Within r2SCAN ΔSCF on HSE06 geometries, a Si atom (bonded to 1 O at 1.69 Å and 3 Si at 2.35 to 2.36 Å; 1.7 Å from the defect's centre; 0.7 Å into the Si from the interface) at a regular Si-Si bond with added F (charge -1; 0.3 Å into the amorphous SiO2 from the interface) in a stack of SiO2 on Si(001) (remark: atoms' shifts narrowly missed their lab check; one small model of the interface; the passivant doesn't stay bonded at the defect; the frozen core made Si's shifts 12% too large in test molecules) is found to have a Si 2p core-level shift relative to the same atom in the defect-free structure of -0.41 eV.
Within HSE06 ΔSCF, a Si atom (bonded to 1 H at 1.78 Å and 4 C at 1.89 to 1.95 Å; bonded to the added H; 6.8 Å into the 4H-SiC from the interface) at interstitial H (charge -1; 6.8 Å into the 4H-SiC from the interface) in a stack of nitrided SiO2 film on a 4H-SiC(11-20) substrate (remark: atoms' shifts narrowly missed their lab check; one small model of the interface; the frozen core made Si's shifts 12% too large in test molecules) is found to have a Si 2p core-level shift relative to the same atom in the defect-free structure of -0.57 eV.